[HSE06] monoclinic gallia, Os_{Ga}, charge +1, spin 1, on the Ga site with 6 O at a mean 2.00 Å, about Cs symmetry, nucleus: Ga with 4 O at 1.82 to 1.88 Å, 3.38 Å from the atom with the most spin, mean of 2 alike (remark: the isotropic part lacks core polarization): isotropic ⁶⁹Ga hyperfine coupling a = 18.4 MHz, axial ⁶⁹Ga hyperfine coupling b (A∥ = a + 2b) = 1.76 MHz
[DD-PBE0 on HSE06 geometries] wurtzite GaN [P63mc], Ca on Ga's site next to a vacancy of N, charge +1, spin 1/2, about Cs symmetry, nucleus: Ga with 4 N at 1.93 to 2.03 Å, 6.27 Å from the atom with the most spin (remark: rough, as it's sensitive to the k-mesh; the isotropic part lacks core polarization): isotropic ⁶⁹Ga hyperfine coupling a = 13.7 MHz, axial ⁶⁹Ga hyperfine coupling b (A∥ = a + 2b) = 1.02 MHz